DFT results

[revPBE] tetragonal CoCu2 [I4/mmm, no. 139], (110) facet, t_film = 8.7 Å: net magnetic moment = 0.56 μB per atom
[RPBE] L10 NiFe, (110) facet, t_film = 5.2 Å (remark: doubtful: the k-mesh, or the interpolation on it, may be too coarse): net magnetic moment = 1.75 μB per atom
[AM05] Ni3Fe, thin (111)-oriented layer, ~8 Å thick: net magnetic moment = 1.18 μB per atom
[PBE] Nb3Co3Ge2Si [P-62m]: net magnetic moment = 0.17 μB per atom
[PBEsol] hexagonal FeTe: net magnetic moment = 0.75 μB per atom
[LDA] monoclinic Co2Cu [C2/m, no. 12], (001) facet, t_film = 11.3 Å: net magnetic moment = 1.05 μB per atom
[PBE] MnB, (001) film, about 8 Å thick, with Co for the outermost Mn: net magnetic moment = 0.74 μB per atom
[LDA] rhombohedral MnBi2S2Te2 [R3m, no. 160]: net magnetic moment = 0.71 μB per atom